DFT results

Sn2CGe (Fmm2) by WC -> density of states within about 0.2 eV of the Fermi energy 0.308 states/eV per atom, average v_F 7.576 10⁵ m/s
CaNiN (P42/mmc) by hybrid DFT (HSE06) -> density of states within about 0.2 eV of the Fermi energy 0.355 states/eV per atom
BaSbBi (Cmmm), at 4.5 GPa by DFT (PBEsol) (remark: doubtful) -> density of states within about 0.2 eV of the Fermi energy 0.401 states/eV per atom
TaCo2B2 (I4/mmm), biaxial ε_∥ = -0.75%, (110) plane by revTPSS -> density of states within about 0.2 eV of the Fermi energy 0.526 states/eV per atom